Computed values

MgCoBr4 (C2/m)
functional: DFT-HSE06
sizes of the largest moments within atomic spheres (Co): 2.68 μB

NiAu2(CN)8·8H2O (P-1, no. 2)
functional: r2SCAN+rVV10
bulk over shear modulus: 2.44
longitudinal sound speed: 3.51 km/s
transverse sound speed: 1.81 km/s
mean sound speed: 2.03 km/s
Debye temperature: 266 K
minimum lattice thermal conductivity: 0.77 W/(m K)

NaLaScNbO6 (C2/m, no. 12)
functional: DFT-r2SCAN
volume: 13 Å³ per atom

intermetallic Hf3NiRu2 (P4/mmm, no. 123)
functional: DFT-r2SCAN
sizes of spin moments (with spin-orbit coupling, Ni): 0.62 μB

LaPdZn2Si (Imm2)
functional: DFT-r2SCAN
interband ε2 (3 eV): 9.2
interband ε2 (5 eV): 9.1

LiRuO4 (lithium ruthenium oxide) (Cmcm, no. 63)
functional: DFT-r2SCAN
unscreened plasma energy of free electrons: 1.12 eV
least unscreened plasma energy over polarisations: 0.88 eV
lowest plasmon: 0.73 eV
width of clear window above plasmon: 1.99 eV
sunlight absorbed by an opaque piece: 81 %
daylight through a 10 nm film: 85 %

intermetallic Fe2Zn (I41/amd, no. 141)
functional: DFT-r2SCAN
interband ε2 (0.5 eV): 78
interband ε2 (0.75 eV): 53
interband ε2 (1 eV): 47
interband ε2 (1.25 eV): 30
interband ε2 (1.5 eV): 24
interband ε2 (2 eV): 20

KPb2CeBr8 (P2/m)
functional: r2SCAN+U
energy above hull: 41 meV/atom
density: 4.46 g/cm³

CoBO3 (P-1)
functional: r2SCAN+U
volume: 12 Å³ per atom

Nd3IrO7 (Pm)
functional: DFT-r2SCAN
net moment without 4f moments: 0.00 μB per formula unit

K2CdNp3O12 (P-1), 237Np Mössbauer spectrum
functional: DFT-r2SCAN
mean isomer shift against NpAl2: -72 mm/s

Rb2LiGeBr5 (Cmc21, no. 36)
functional: r2SCAN+rVV10
calculated band gap: 2.7 eV

Ag5Rh2F12 (silver rhodium fluoride) (C2/m, no. 12)
functional: DFT-r2SCAN
gap slope with pressure: -14.8 meV/GPa
calculated gap slope with log volume: 0.79 eV
calculated least direct gap slope with log volume: 0.53 eV
log moment slope with log volume: 0.54
hydrostatic bulk modulus: 53.5 GPa

intermetallic Ta2CoIrSn2 (Pm, no. 6)
functional: DFT-r2SCAN
electron mass (along a): 1.1 m_e
electron mass (along b): 1.7 m_e
electron mass (normal to the ab plane): 36 m_e

Nd5V2O12 (neodymium vanadium oxide) (P-1, no. 2)
functional: r2SCAN+U
nearest neighbours (V–O): 1.76 Å
nearest neighbours (Nd–O): 2.37 Å

intermetallic La6Co2In (Immm, no. 71)
functional: DFT-r2SCAN
mean Bader basin volume (La): 29.3 Å³
mean Bader basin volume (Co): 23.5 Å³
mean Bader basin volume (In): 39.7 Å³

intermetallic LaCuSn (P63/mmc, no. 194)
functional: DFT-r2SCAN
remark: metallic, and in good metals electrons carry most of the heat
electronic thermal conductivity by Wiedemann Franz at 300 K: 22 W/(m K)
bulk over shear modulus: 1.64
longitudinal sound speed: 4.27 km/s
transverse sound speed: 2.48 km/s
mean sound speed: 2.75 km/s
Debye temperature: 279 K
minimum lattice thermal conductivity: 0.60 W/(m K)

intermetallic Nb2RuPd (P4/mmm, no. 123)
functional: DFT-r2SCAN
absorption of a small sphere in water (400 to 700 nm): 10 μm²/μm³
absorption of a small sphere in water (700 to 1350 nm): 4.3 μm²/μm³

P4S6 (P21/c)
functional: r2SCAN+rVV10
nearest neighbours (P–S): 1.93 Å

C14H13NO6 (P-1, no. 2)
functional: r2SCAN+rVV10 shifted to the HSE06 gap
refractive index at long wavelengths: 1.80
electronic permittivity: 3.25
refractive index at 589 nm: 1.89
birefringence at long wavelengths: 0.376
birefringence at 589 nm: 0.376
onset of direct absorption at 1 per μm: 2.48 eV

K2Li2UTe4 (potassium lithium uranium telluride) (C2/m, no. 12)
functional: r2SCAN+rVV10
hole mass (along b): 1.2 m_e
hole mass (at 13° from c): 12 m_e
hole mass (at 13° from the normal to the bc plane): 29 m_e

KTlFe2Br8 (potassium thallium iron bromide) (P-1, no. 2)
functional: r2SCAN+U+rVV10
energy above hull: 39 meV/atom
density: 3.93 g/cm³
formation energy with spin-orbit coupling: -0.898 eV/atom

Ni3O(OH)4 (P-3m1, no. 164)
functional: r2SCAN+U+rVV10
hole mass (in the ab plane): 2.0 m_e

intermetallic SrMgZn2Ga (Imm2, no. 44)
functional: DFT-r2SCAN
wavelength (dip in reflectance): 390 nm
reflectance (dip in reflectance): 50 %

Cs3YTh2Se6 (C2/m)
functional: r2SCAN+rVV10
electrons per atom (filled shells, Se 4p): 4.7
band centre from the Fermi level (filled shells, Se 4p): -4.07 eV

Cs3PdH5 (cesium palladium hydride) (P4/mbm, no. 127)
functional: DFT-r2SCAN
elastic constant (C11): 20.3 GPa
elastic constant (C12): 9.5 GPa
elastic constant (C13): 9.1 GPa
elastic constant (C33): 28.5 GPa
elastic constant (C44): 3.3 GPa
elastic constant (C66): 10.8 GPa

intermetallic Ni3Au2Sn2 (R-3m, no. 166)
functional: DFT-r2SCAN
unscreened plasma energy of free electrons: 5.64 eV
least unscreened plasma energy over polarisations: 4.72 eV
lowest plasmon: 13.20 eV
plasmonic quality −ε1/ε2 at 633 nm: 0.25
sunlight absorbed by an opaque piece: 38 %
daylight through a 10 nm film: 34 %

rubidium metasilicate (P21/c, no. 14)
functional: DFT-r2SCAN
nearest neighbours (Si–O): 1.60 Å
nearest neighbours (Rb–O): 2.73 Å

intermetallic Mg5Bi2 (C2/c, no. 15)
functional: r2SCAN+rVV10
states at Fermi level with spin-orbit coupling: 0.40 per eV per atom

Ca3Cu3(PO4)4 (P21/c, no. 14)
functional: DFT-r2SCAN
bulk over shear modulus: 1.74
longitudinal sound speed: 6.09 km/s
transverse sound speed: 3.48 km/s
mean sound speed: 3.86 km/s
Debye temperature: 499 K
minimum lattice thermal conductivity: 1.4 W/(m K)

intermetallic Cu2Au4Zn5 (P2/m, no. 10)
functional: DFT-r2SCAN
states at the Fermi level per eV per atom of its element (Cu 3d): 0.079
states at the Fermi level per eV per atom of its element (Au 5d): 0.074
states at the Fermi level per eV per atom of its element (Zn 3d): 0.004

CuPuF6 (P-1)
functional: DFT-r2SCAN
magnetisation: 0.30 T